{"compound": "lithium scandium lead oxide (LiScPb2O6)", "space_group": "R3", "system": "-0.8% [11-20] uniaxial strain", "method": "PBEsol", "strain energy [meV/atom]": 0.350, "stress along the uniaxial loading direction (positive for tension) [GPa]": -1.106}
{"compound": "Hf-Nb-Cr compound HfNbCr4", "space_group": "F-43m", "system": "-1.5% isotropic strain within the (110) plane", "method": "MACE-MPA-0 (machine-learned potential)", "strain energy [meV/atom]": 6.088, "mean in-plane normal stress in the tension-positive convention [GPa]": -4.462}
{"compound": "LiBiS2", "space_group": "R-3m", "system": "-0.75% biaxial strain in the (0001) plane", "method": "SevenNet-0 (machine-learned potential)", "strain energy [meV/atom]": 0.667, "mean in-plane normal stress in the tension-positive convention [GPa]": -0.660}
{"compound": "orthorhombic tridymite (silica)", "space_group": "C222_1", "system": "+2% isotropic strain within the (100) plane", "method": "r2SCAN", "strain energy [meV/atom]": 3.356, "mean in-plane normal stress in the tension-positive convention [GPa]": 1.752}